Q: What does r2SCAN+rVV10 with HSE06 band edges give for a Si atom occupying a Sb lattice site in SbOF<sub>3</sub> (P-1) (Wyck. 2i, x/a = 0.03, y/b = 0.03, z/c = 0.21) (remark: further charges may be stable)?
A: The no-phonon line energy for electron trapping by the defect in charge state 0 is 2.24 eV, the Franck–Condon relaxation energy on electron trapping by the 0 charge state is 2.30 eV, the average phonon energy ⟨ħω⟩ for electron trapping at a defect of charge 0 is 60 meV and the classical nonradiative multiphonon (NMP) barrier for electron capture in charge state 0 is 0.00 eV.

Task: estimate the r2SCAN with HSE06 band edges result for a native O interstitial in Ca<sub>3</sub>WO<sub>6</sub> (R-3) (remark: further charges may be stable).
Answer: zero-phonon line (ZPL) for hole capture at q = -2 2.97 eV, reorganization energy for hole capture by the q = -2 defect 1.17 eV, ⟨ħω⟩ (h⁺ capture, initial q = -2) 51 meV, lower limit of the Huang-Rhys parameter for hole capture at q = -2 23.1, classical hole capture barrier from the configuration coordinate diagram (initial charge -2) 0.69 eV and PL peak position for radiative hole capture by the -2 charge state 1.80 eV

Q: What does hybrid DFT (HSE06) give for a native P interstitial in cubic AlP?
A: The zero-phonon line (ZPL) for hole capture at q = 0 is 1.39 eV, the reorganization energy for hole capture by the q = 0 defect is 0.86 eV, the ⟨ħω⟩ (h⁺ capture, initial q = 0) is 23 meV, the lower limit of the Huang-Rhys parameter for hole capture at q = 0 is 38.1, the classical hole capture barrier from the configuration coordinate diagram (initial charge 0) is 0.08 eV and the PL peak position for radiative hole capture by the 0 charge state is 0.53 eV.

Task: estimate the r2SCAN with HSE06 band edges result for a native O interstitial in PbAs<sub>2</sub>O<sub>6</sub> (P-31m).
Answer: zero-phonon line (ZPL) for hole capture at q = -1 2.22 eV, reorganization energy for hole capture by the q = -1 defect 2.83 eV, ⟨ħω⟩ (h⁺ capture, initial q = -1) 9 meV, lower limit of the Huang-Rhys parameter for hole capture at q = -1 300.2 and classical hole capture barrier from the configuration coordinate diagram (initial charge -1) 0.03 eV